DFT results

1. Ca2Zn3 [Immm], (100) surface, 4.4 Å film: r2SCAN surface energy per unit area 0.86 J m⁻²
2. stannite-type Cu2ZnSiTe4, Ru_{Zn}, on 1 of 5 sublattice sites: r2SCAN lattice parameter a 5.981 Å, cell length c 11.84 Å, mean distance between the dopant and its 4 nearest neighbours 2.604 Å, relative variation of the volume per atom -0.393 %
3. Al5PAsSb3 [R3m], (11-20) surface, 8.4 Å film: PBEsol CBM depth below vacuum 4.31 eV
4. hexagonal Sn6GeO8 [P63mc, hexagonal], neutral Ge_{i}, 30-atom supercell: HSE06 calculated largest gap near EF 1.609 eV, calculated energy gap between occupied and unoccupied states 0.115 eV
5. trigonal CaTlSbCl6 [P312, trigonal]: r2SCAN formation energy per atom -1.61 eV/atom
6. Ba4Mg3Ag [P4/mmm], (110) surface, 14.8 Å film: r2SCAN surface energy per unit area 0.44 J m⁻²
7. hexagonal CoPd (11-20) surface [P-6m2, hexagonal], 4.0 Å thick film: MEAM (force field) surface energy per unit area 1.91 J m⁻²
8. A15 Ta3Au [Pm-3n], Co substituting for Au, 1 in 8: r²SCAN+rVV10 (remark: doubtful: it includes the strain energy of another functional's geometry) substitutional energy 0.08 eV